Zn2CoY3 (space group P4/mmm, no. 123), P = 1 GPa
functional: DFT-PBEsol
spin polarization near the Fermi level: -11.46 %
largest local spin magnetic moment μ_spin: 0.703 Bohr magnetons
MAE (positive for easy axis): 0.006 meV/atom
volumetric magnetocrystalline anisotropy Kmc (positive for easy axis, negative for easy plane): 0.049 MJ/m³
orbital magnetic moment of the most magnetic element: 0.052 Bohr magnetons

Al6VTa (space group Amm2, no. 38)
functional: BEEF-vdW
remark: doubtful: it includes the strain energy of another functional's geometry
formation energy per atom: -0.3 eV/atom

Zr2Si (space group I4/mcm, no. 140)
functional: DFT (LDA)
remark: doubtful: it includes the strain energy of another functional's geometry
formation energy per atom: -0.8 eV/atom
experimental value: formation enthalpy = -50 kcal/mol (CuAl2 type, 298 K)

NiBa3O4 (space group R-3c, no. 167), biaxial ε∥ = +1%, (0001) plane
functional: vdW-DF
computed electronic band gap: 0.6 eV

GaCuNi2 (space group P4/mmm, no. 123), keeping the Ni2CuSn lattice
functional: WC
remark: doubtful
avg. Fermi velocity vF: 2.952 10⁵ m/s

IrPb2O4 (space group P4/mmm, no. 123)
functional: vdW-DF2
remark: doubtful: it includes the strain energy of another functional's geometry
formation energy per atom: -1.0 eV/atom

CaSrSCl2 (space group P2/m, no. 10)
functional: r2SCAN+rVV10
computed minimum vertical band gap: 4.093 eV

AlNi12P3 (space group P4/mmm, no. 123)
functional: DFT-PBEsol
average volume per atom: 10 A^3/atom

GeAs2S2Te2 (space group Pmm2)
functional: DFT (LDA)
remark: doubtful: it includes the strain energy of another functional's geometry
formation energy per atom: 0.0 eV/atom

MgS (space group F-43m)
functional: DFT-PBEsol
formation energy per atom: -1.4 eV/atom
experimental value: MgS (Fm-3m): formation enthalpy = -333 kJ/mol

Ag3Au4Pd (space group I4/mmm, no. 139), +2.4% (001) biaxial strain, out-of-plane dimension fixed
functional: r2SCAN+D3(BJ)+SOC
electronic density of states near the Fermi level (within about 0.2 eV): 0.302 states/eV per atom
strain energy: 17.32 meV/atom
⟨σ∥⟩ (tension positive): 6.465 GPa

WPt5 (space group P4/mmm), at 16 GPa
functional: DFT-r2SCAN
relative volume change: -4.929 %

AgAu5Sb (space group P4/mmm, no. 123), biaxial ε∥ = -4.5%, (100) plane
functional: rSCAN
electronic density of states near the Fermi level (within about 0.2 eV): 0.344 states/eV per atom

LuAlH6 (space group R-3m), at 4 GPa
functional: optPBE-vdW
remark: doubtful
directionally averaged hole effective mass (harmonic mean): 0.460 mₑ

In2Co3 (space group P-3m1, no. 164)
functional: TM
net magnetic moment μ: 0.8 Bohr magnetons per atom

NbScO4 (space group Cmmm, no. 65), under uniaxial strain of +1.6% in the [100] direction, other dimensions fixed
functional: G0W0+BSE
binding energy Eb of the lowest-energy direct exciton: 0.580 eV
BSE refractive index at 589 nm: 2.393

stibivanite (Sb2VO5) (space group C2/c, no. 15), spin-polarized, FM
functional: optB86b-vdW+U
net magnetic moment μ: 0.1 Bohr magnetons per atom

Al8NiTa2Ti (space group Pmm2, no. 25)
functional: DFT-PBEsol
average volume per atom: 15 A^3/atom

IrRu5 (space group Cmmm, no. 65)
functional: N12
electronic density of states near the Fermi level (within about 0.2 eV): 1.034 states/eV per atom

NiCaSi2 (space group P6_3/mmc, no. 194), +1% [0001] uniaxial strain
functional: r2SCAN+rVV10
computed electronic band gap: 0.0 eV

VLa4P2Se (space group P2/m, no. 10)
functional: DFT-HSE06
remark: not the ground state
electronic density of states near the Fermi level (within about 0.2 eV): 0.383 states/eV per atom
spin polarization near the Fermi level: 10.73 %
GH: 28.91 GPa
E_Hill: 74.74 GPa
largest local spin magnetic moment μ_spin: 3.467 Bohr magnetons
Hill-averaged Poisson ratio: 0.293

Hf2GeSiO8 (space group I-4, no. 82), biaxial ε∥ = +1.5%, (001) plane
functional: SevenNet-0 (machine-learned potential)
average volume per atom: 10 A^3/atom

SnMgSe2 (space group Pmmn)
functional: DFT-HSE06
computed minimum vertical band gap: 1.430 eV
median optical excitation energy: 3.169 eV

Nb4N3 (space group R-3m, no. 166)
functional: PBEsol+DMFT
maximum long-time d-shell magnetic moment in the paramagnetic phase: 0.069 Bohr magnetons
largest instantaneous d-electron local moment: 1.676 Bohr magnetons
quasiparticle mass renormalisation: 1.103

Rb2TaBr6 (space group Fm-3m), on the lattice of Cs2TaBr6
functional: DFT-PBEsol
electronic density of states near the Fermi level (within about 0.2 eV): 0.993 states/eV per atom
GH: 5.21 GPa
E_Hill: 13.00 GPa
C11: 13.78 GPa
C12: 6.00 GPa
C44: 6.34 GPa

Ga3La (space group I4/mmm, no. 139)
functional: r2SCAN+SOC
electronic density of states near the Fermi level (within about 0.4 eV): 0.537 states/eV per atom

In2Pd2AgAu (space group P3m1, no. 156)
functional: PET-OMat-S (machine-learned potential)
lowest zone-centre optic mode frequency (negative when imaginary): 54.14 cm-1

Fe2ZnSi (space group P4/mmm), +1.5% uniaxial strain along [001]
functional: DFT-PBEsol
average volume per atom: 11 A^3/atom

MgSrO4 (space group C2, no. 5), biaxial ε∥ = +1.5%, (100) plane
functional: HSE06+BSE
binding energy Eb of the lowest-energy direct exciton: 2.246 eV
excitation energy of the lowest-lying bright excitonic state: 4.615 eV
absorption edge at α = 10 μm⁻¹: 4.569 eV
optical reflectance for 589 nm light: 8.983 %
index of refraction at 589 nm: 1.856

Pt8Co2Mn (space group C2/m, no. 12)
functional: DFT-PBEsol
⟨dNN⟩ (Pt site, 12-fold coordination): 2.721 angstrom

alpha-PbO2-type GeO2, biaxial ε∥ = -1%, (010) plane
functional: DFT-r2SCAN
strain energy: 3.124 meV/atom
⟨σ∥⟩ (tension positive): -4.964 GPa

HgAgLiSiTe4 (space group Pc, no. 7)
functional: M11
computed minimum vertical band gap: 5.277 eV